the reaction Mo((CH3)3CN)2* → Mo((CH3)3CN)* + (CH3)3CN* on Mo(110) by r2SCAN+rVV10//rev-vdW-DF2 (remark: the same calculation in rev-vdW-DF2 missed its lab check; a ligand is bound by another atom than usual; the saddle is mainly another motion than the bond's breaking) → E_a from the adsorbed reactant 0.53 eV
decomposition of surface-bound C2H5 to surface-bound CH3CH and hydrogen adatom on Ru(10-11) by rev-vdW-DF2 (remark: this method missed its lab check) → E_a from the adsorbed reactant 0.26 eV